Simulation summary

orthorhombic Ba<sub>2</sub>BiInSe<sub>5</sub> in Cmc2<sub>1</sub>, No. 36, V<sub>Se</sub><sup>×</sup> defect, Se-rich chemical potentials by r2SCAN+rVV10 → defect formation enthalpy ΔH<sub>f</sub> 2.32 eV
cubic BiMg<sub>2</sub>O<sub>4</sub> in Fd-3m, No. 227, V<sub>O</sub><sup>×</sup> defect, O-rich chemical potentials by r²SCAN → defect formation enthalpy ΔH<sub>f</sub> 1.44 eV
Mg3CdSe4 in P-43m, neutral Mg vacancy, Mg-rich by r2SCAN+rVV10 → defect formation enthalpy ΔH<sub>f</sub> 5.70 eV
cubic Mo<sub>3</sub>Zn<sub>2</sub>N in P4<sub>1</sub>32, No. 213, V<sub>Zn</sub><sup>×</sup> defect, Zn-rich chemical potentials by r2SCAN+rVV10 → defect formation enthalpy ΔH<sub>f</sub> 1.60 eV
tetragonal Sc<sub>2</sub>GeS in I4<sub>1</sub>/amd, No. 141, V<sub>S</sub><sup>×</sup> defect, S-rich chemical potentials by r2SCAN+rVV10 → defect formation enthalpy ΔH<sub>f</sub> 4.83 eV
tetragonal Ti<sub>2</sub>TaGe<sub>2</sub> in P4/mbm, No. 127, V<sub>Ti</sub><sup>×</sup> defect, Ti-rich chemical potentials by r²SCAN → defect formation enthalpy ΔH<sub>f</sub> 3.29 eV
orthorhombic Hf<sub>2</sub>TaC<sub>3</sub> in Pnma, No. 62, V<sub>C</sub><sup>×</sup> defect, C-rich chemical potentials by r²SCAN → defect formation enthalpy ΔH<sub>f</sub> 0.98 eV
tetragonal RbAgO in I4/mmm, No. 139, V<sub>O</sub><sup>×</sup> defect, O-rich chemical potentials by r²SCAN → defect formation enthalpy ΔH<sub>f</sub> 2.93 eV
MgVSi2O6 in C2/c, neutral O vacancy, O-rich by r2SCAN+U → defect formation enthalpy ΔH<sub>f</sub> 6.02 eV
Cu2MgSiTe3S in No. 8, neutral missing Te atom, Te-rich chemical potentials by r2SCAN+rVV10 → defect formation enthalpy ΔH<sub>f</sub> 2.33 eV
orthorhombic CdSiN<sub>2</sub> in Pna2<sub>1</sub>, No. 33, V<sub>N</sub><sup>×</sup> defect, N-rich chemical potentials by r²SCAN → defect formation enthalpy ΔH<sub>f</sub> 4.09 eV
orthorhombic Gd<sub>3</sub>YV<sub>4</sub>O<sub>16</sub> in C222, No. 21, Vac<sub>V</sub><sup>×</sup> defect, V-rich chemical potentials by r2SCAN+U → defect formation enthalpy ΔH<sub>f</sub> 12.59 eV
rhombohedral CdAlSbTe in R3m, No. 160, V<sub>Te</sub><sup>×</sup> defect, Te-rich chemical potentials by r2SCAN+rVV10 → defect formation enthalpy ΔH<sub>f</sub> 2.52 eV
orthorhombic SrGa<sub>2</sub>B<sub>2</sub>O<sub>7</sub> in Cmcm, No. 63, V<sub>O</sub><sup>×</sup> defect, O-rich chemical potentials by r2SCAN+rVV10 → defect formation enthalpy ΔH<sub>f</sub> 4.60 eV
pyrochlore Cd<sub>2</sub>Sb<sub>2</sub>O<sub>7</sub>, V<sub>O</sub><sup>×</sup> defect, O-rich chemical potentials by r²SCAN → defect formation enthalpy ΔH<sub>f</sub> 3.32 eV
tetragonal Ag<sub>2</sub>MgGeS<sub>4</sub> in I-4, No. 82, V<sub>S</sub><sup>×</sup> defect, S-rich chemical potentials by r²SCAN → defect formation enthalpy ΔH<sub>f</sub> 2.25 eV